First-principles data

compound & symmetry & system & method & remark & result \\
\hline
SSe$_{3}$SnZr & Pm, monoclinic & two-dimensional crystal, thickness of 2 layers & r2SCAN+D3(BJ) & doubtful & ionization potential (IP) 6.31 eV \\
FeH$_{6}$MgRb$_{2}$ & P-3m1, trigonal & point defect Fe$_{i}$[0], 60-atom cell, μ$_{i}$ = μ$_{i}$(pure element) & HSE06 & - & E$_{form}$ 3.48 eV \\
TiMo8 & I4/mmm & neutral H interstitial, 27-atom cell & r2SCAN & - & density of states within about 0.4 eV of the Fermi energy 0.521 states/eV per atom \\
hexagonal gallium sesquisulfide & P6$_{1}$, hexagonal & point defect Rh$_{Ga}$ (site 2 of 2), on 1 of 12 sublattice sites & HSE06 & - & relative change in mean atomic volume -5.356 % \\
bismuth oxysulphide & Pnnm, orthorhombic & - & r2SCAN & - & average volume per atom 18.1 Å^3/atom \\
NiPRh & P-62m, hexagonal & (10-10) surface plane, d$_{slab}$ = 10.2 Å & PBEsol & - & density of states within about 0.2 eV of the Fermi energy 0.664 states/eV per atom \\
BaMg3Ga2 & C2/m & (100) surface, 7.7 Å film & HSE06 & doubtful: it includes the strain energy of another functional's geometry & specific surface energy 0.67 J/m2 \\
Al$_{3}$Ba$_{2}$GaO$_{8}$ & P3, trigonal & - & PBEsol & - & average ε$_{∞}$ 3.160; long-wavelength refractive index n$_{∞}$ averaged over polarisation directions 1.778; signed birefringence (n$_{ε}$ − n$_{ω}$) 0.003 \\
InNb$_{8}$ & I4/mmm, tetragonal & (1 1 0) surface plane, d$_{slab}$ = 6.9 Å & optB88-vdW & - & density of states within about 0.2 eV of the Fermi energy 1.408 states/eV per atom \\
PtNiCu2 & I4/mmm & Fe substituting for Ni, 1 in 8 & BEEF-vdW & - & density of states within about 0.4 eV of the Fermi energy 1.146 states/eV per atom; spin polarisation in the vicinity of the Fermi level -13.93 %; net μ$_{spin}$ per cell 4.736 μB; largest local magnetic moment (spin contribution) 3.050 μB \\
Ag$_{2}$Cu$_{5}$Ni & R3m, rhombohedral & - & LDA & - & density of states within about 0.4 eV of the Fermi energy 0.499 states/eV per atom; largest local magnetic moment (spin contribution) 0.000 μB \\
Al$_{8}$RhY$_{2}$ & P4/mmm, tetragonal & - & PBEsol+DMFT & - & largest paramagnetic-state d-shell local moment at long times 0.018 μB; maximum instantaneous local moment of a d shell 1.095 μB \\
InSnTe & - & point defect Ga$_{Sn}$ in a sheet, on 1 of 8 sublattice sites & HSE06 & doubtful & vacuum work function 5.24 eV \\
BaScZn$_{2}$ & P4/mmm, tetragonal & (1 1 0) surface plane, d$_{slab}$ = 10.0 Å & r2SCAN & - & mean nearest-neighbour (NN) spacing 2.911 angstrom; vertical distance between the film's topmost and bottommost nuclei 8.896 angstrom; min. internuclear distance 2.650 angstrom \\
NiTl2OsO6 & Fm-3m & neutral Ni vacancy, 40-atom cell & r2SCAN & not the ground state & mean radial shift ⟨Δr⟩ of the defect's first neighbours (negative if inward) 0.143 angstrom; maximum host-atom displacement Δr$_{max}$ 0.600 angstrom \\
OSc$_{3}$Zn & Pm-3m, cubic & point defect Vac$_{Zn}$[0], 40-atom cell, μ$_{i}$ = μ$_{i}$(pure element) & PBEsol & - & E$_{form}$ 3.77 eV \\